DFT results

Compound & System & Functional & Remark & Result \\
\hline
substrate-free ZrO2 film with a thickness of 5 cation layers, cut parallel to the (111) plane of the polar Pca21 crystal & polar axis c, 1×2 cell, with 3 × (OH⁻ added on the positive face and H⁺ added on the negative face) per 92 Å² cell & LDA on r²SCAN+rVV10 geometries & not checked against measurements; sensitive to the arrangement of H & vacuum level difference between the polar faces (positive minus negative) 0.61 eV \\
substrate-free Hf0.5Zr0.5O2 film with a thickness of 6 cation layers, cut parallel to the (001) plane of the polar Pca21 crystal & polar axis c, Hf and Zr in alternate planes, with 1 × (OH⁻ added on the positive face and H⁺ added on the negative face) per 26 Å² cell & LDA on r²SCAN+rVV10 geometries & not checked against measurements; sensitive to the arrangement of H & vacuum level difference between the polar faces (positive minus negative) 0.15 eV \\
substrate-free HfO2 film with a thickness of 8 cation layers, cut parallel to the (101) plane of the polar Pca21 crystal & polar axis c, with 2 × (O replaced by 2 F) on each face per 36 Å² cell & r²SCAN+rVV10 & not checked against measurements; it may have no barrier to the lower form; only metastable & vacuum level difference between the polar faces (positive minus negative) -1.64 eV; ionization energy shift with respect to the bare film (referenced to the bulk band edge, average of both faces) 2.42 eV \\